Compound	System	Functional	Remark	¹⁷O quadrupole coupling C_Q (eQV_zz/h) [MHz]
InGaZnO4 quenched into the amorphous state at 270 K ps⁻¹	O atom (bonded to 2 Ga and 1 Zn at 1.88 to 2.00 Å), defect-free, melt-quenched sample 7	LAK on r²SCAN geometries	such values missed their lab check; a learned potential made the glass	4.50